First-principles data

Calculations on BaRhPdBi2 (P21/m) with r2SCAN+rVV10 yield a spectral reflectance R(λ) at 450 nm of 30 %, a spectral reflectance R(λ) at 550 nm of 42 %, a spectral reflectance R(λ) at 633 nm of 51 % and a spectral reflectance R(λ) at 650 nm of 53 %.